Al on C's site next to interstitial C in C in Fd-3m (charge -2, spin 1/2, about Cs symmetry, nucleus: C with 4 C at 1.50 to 1.56 Å, 2.17 Å from the atom with the most spin, mean of 2 alike) was studied in DD-PBE0 on HSE06 geometries, where its isotropic ¹³C hyperfine coupling a equals 42.8 MHz, its axial ¹³C hyperfine coupling b (A∥ = a + 2b) equals 3.45 MHz and its net spin on the atom (in its Voronoi cell) equals 0.033 electrons.
The Si_C–Al_Si complex in 4H-silicon carbide (4H polytype, charge 0, spin 1/2, on the quasi-cubic site of C and the quasi-cubic site of Si, about C3v symmetry, nucleus: C with 3 Si at 1.85 to 1.87 Å and 1 Al at 1.93 Å, 3.14 Å from the atom with the most spin, mean of 3 alike) was studied in r2SCAN on HSE06 geometries (remark: in a test radical the isotropic part was over 25% off the all-electron value), where its isotropic ¹³C hyperfine coupling a equals 26.3 MHz and its axial ¹³C hyperfine coupling b (A∥ = a + 2b) equals 6.44 MHz.